Computed values

crystal; symmetry; system; method; remark; result; experimental value
calcium titanium tin oxide (Ca2TiSnO6); P2_1/c, no. 14; -; DFT-r2SCAN; -; "density 4.84 g/cm³; energy above competing phases 9 meV/atom; cohesive energy 5.88 eV/atom"; -
potassium sodium sulfide (KNa3S4); P-3m1, no. 164; -; DFT-r2SCAN; -; net magnetic moment 0.00 μB per atom; -
cesium scandium bromide (CsScBr3); P6_3/mmc, no. 194; -; r2SCAN+rVV10; -; volume 31.8 Å³ per atom; -
molybdenum carbide (Mo4C3); P-6m2, no. 187; -; DFT (LDA); -; "depth of absorption at 30.4 nm by TDDFT 8.1 nm; depth of absorption at 58.4 nm by TDDFT 5.8 nm; reflectance at 30.4 nm by TDDFT 2.19 %; reflectance at 58.4 nm by TDDFT 28.3 %"; -
actinium bismuth telluride (Ac2BiTe); R-3m, no. 166; -; linear response in PBEsol; -; electron-phonon coupling λ 0.27; -
barium strontium magnesium nitride (BaSrMg4N4); P-3m1, no. 164; -; DFT-r2SCAN; -; formation energy -0.81 eV per atom; -
YPtSb; F-43m; -; DFT-r2SCAN; -; "electronic permittivity 17.91; lowest optical vibration at Γ 125 cm⁻¹; highest vibration at Γ, with the longitudinal shift 187 cm⁻¹"; -
TiAlB4; Immm; -; DFT-r2SCAN; -; volume 8.5 Å³ per atom; -
perovskite CaCoH3; -; -; DFT-r2SCAN; -; "density 3.87 g/cm³; energy above competing phases 2 meV/atom; cohesive energy 3.28 eV/atom"; -
indium sulfide (InS); Pnnm, no. 58; -; r2SCAN, fully quasi-harmonic; -; mean linear thermal expansion at 300 K in the full quasi-harmonic approximation by r2SCAN 7.3 10⁻⁶/K; -
Fr2PoO3; P2_1/c, no. 14; -; DFT-r2SCAN; -; "bulk modulus 19 GPa; shear modulus 8 GPa; Young's modulus 22 GPa"; -
KNa2Nb2O2(PO4)3; Cc, no. 9; -; DFT-r2SCAN; -; "density 3.45 g/cm³; cohesive energy 5.57 eV/atom"; -
Cd6Ga7Nb3O24; R-3c; -; DFT-r2SCAN; -; "density 6.25 g/cm³; energy above competing phases 22 meV/atom; cohesive energy 4.91 eV/atom"; -
rock-salt ZnO; Fm-3m, no. 225; -; DFT-r2SCAN; -; theoretical band gap 1.57 eV; ZnO (P63mc): band gap 3.37 eV (300 K)
LiCa2NS; P4/mmm; gap: own, wavelength: 589, thickness: 500; r2SCAN with independent particles and r2SCAN's gap; -; "spread of the onset of absorption between polarisations 1.04 eV; absorption coefficient at 589 nm 1.61 per μm; limiting solar efficiency of a film 500 nm thick 24.7 %; electronic permittivity by independent particles 5.46"; -
Cs2SrSb2O7; C2/c, no. 15; -; DFT-r2SCAN; -; formation energy -1.89 eV per atom; -
TmSF; P63/mmc; -; DFT-HSE06; 4f levels left out; theoretical band gap 3.53 eV; -
L12 FePd3; -; -; DFT-r2SCAN; -; "density 10.83 g/cm³; energy above competing phases 1 meV/atom; cohesive energy 4.40 eV/atom; states at Fermi level 0.46 per eV per atom"; -
barium bismuth antimonide (Ba3Bi5Sb4); P4/mmm, no. 123; -; r2SCAN+rVV10; -; net magnetic moment 0.00 μB per atom; -
rhombohedral double perovskite Ba2BiTaO6; -; -; DFT-r2SCAN; -; "hole mass in the heaviest direction 0.53 mₑ; holes' distance to the next band at their edge 1.90 eV; electrons' least distance to the next band, among the states near their edge 0.36 eV; holes' least distance to the next band, among the states near their edge 1.47 eV; distance from the electrons' edge to the other spin's 0.00 eV; distance from the holes' edge to the other spin's 0.00 eV"; -
titanium aluminum boride (Ti2AlB2); P-6m2, no. 187; -; PBEsol, quasi-harmonic to first order; -; "mean linear thermal expansion at 300 K by PBEsol 6.5 10⁻⁶/K; mean linear thermal expansion from 300 to 1000 K by PBEsol 8.0 10⁻⁶/K; mean Grüneisen parameter at 300 K by PBEsol 1.25"; -
lithium palladium hydride (LiPd3H2); Pmm2, no. 25; -; DFT-r2SCAN; -; "density 8.68 g/cm³; cohesive energy 3.34 eV/atom; states at Fermi level 0.251 per eV per atom"; -
Bi2Ge3Te6; R3m, no. 160; -; r2SCAN+D4; -; "density 6.82 g/cm³; energy above competing phases 61 meV/atom; states at Fermi level 0.09 per eV per atom"; density 7.15 g/cm³ (directly measured density)
rubidium lead bromide (Rb2PbBr6); I4/m, no. 87; -; r2SCAN+rVV10; -; "density 4.66 g/cm³; cohesive energy 2.77 eV/atom"; -